First-principles data

Formula  Symmetry  System  Theory  Remark  Result  observed
Hg5 Se2 Te3  Cm  -  GGA-PBE  -  ρ 7.464 g/cm³; mean nearest-neighbour distance 2.768 angstrom; lattice parameter along the a axis 15.25 angstrom; lattice constant b 4.608 angstrom; lattice parameter c 11.26 angstrom; angle between the a and c axes of the conventional cell 119.7 deg  -
Co1 Fe2 Pd1  P4/mmm  +1.5% shear strain between [100] and [001]  GGA-PBEsol  -  average DOS within approximately ±0.2 eV of the Fermi level 0.971 states/eV per atom; mean Fermi speed 3.577 10⁵ m/s; electron spin polarization in an energy window around EF -64.64 %; largest atomic spin magnetic moment 2.709 Bohr magnetons; E_strained − E_unstrained 1.069 meV atom⁻¹; shear stress τ 1.856 GPa  -
MoS2  -  sheet, +3.6% biaxial strain in its plane  GGA-PBE  -  EA 4.82 eV  -
Cu1 Ni1  Pm-3m  at 12 GPa  GGA-PBE  -  lattice parameter along the a axis 2.779 angstrom; ρ 9.461 g/cm³; mean nearest-neighbour distance 2.406 angstrom; average of the 8 shortest interatomic distances from the Ni site 2.406 angstrom  -
Al4 S2 Se1 Te1  P3m1  -  rVV10  -  formation energy -0.73 eV/atom  -
hcp Fe  -  -  GGA-PBE  doubtful  average DOS within approximately ±0.2 eV of the Fermi level 1.283 states/eV per atom; mean Fermi speed 3.572 10⁵ m/s; G_VRH 182.5 GPa; Young's modulus (Voigt–Reuss–Hill average) 452.6 GPa; c11 537.0 GPa; c12 175.0 GPa  Fe (Im-3m): shear modulus = 81.6 GPa (293 K, soft); Fe (α, Im-3m): Young's modulus = 210 GPa (293 K)
In3Ga2AlP6  Cm  +1% uniaxial strain along [100]  PBE0@PBE  -  calculated Eg 2.27 eV  -
Ge1 Mg1 N2  P3m1  -0.8% biaxial strain in the (0001) plane  GGA-PBEsol  doubtful: the gap is so narrow that the bands may be inverted  electron effective mass 0.12 mₑ  -